Simulation summary

compound & space group & system & method & remark & result \\
\hline
orthorhombic FeCo3 & Pnma, no. 62 & - & r2SCAN + SOC & - & orbital moments (spins along c, Fe) 0.062 μB; orbital moments (spins along b, Fe) 0.063 μB \\
monoclinic IrBrCl6 & C2/c, no. 15 & 193Ir nuclear gamma resonance (NGR) spectrum & r2SCAN+rVV10 & - & quadrupole splitting (Ir) -2.66 mm/s; field gradient Vzz (Ir) -15.4 ×10²¹ V/m²; field gradient's asymmetry (Ir) 0.87 \\
Cu2CdGeSe2S2 & Fmm2 & - & r2SCAN & - & rms displacement at 298 K (Cu, a) 0.137 Å; rms displacement at 298 K (Cu, b) 0.126 Å; rms displacement at 298 K (Cu, c) 0.137 Å; rms displacement at 298 K (Cd, a) 0.122 Å; rms displacement at 298 K (Cd, b) 0.122 Å; rms displacement at 298 K (Cd, c) 0.135 Å \\
orthorhombic ordered Ga0.25Al0.75N & Pmn2_1, no. 31 & - & r2SCAN & signs depend on the cell's orientation & second-harmonic coefficient (d33) -1.60 pm/V; second-harmonic coefficient (d31) -0.60 pm/V; second-harmonic coefficient (d32) -0.57 pm/V \\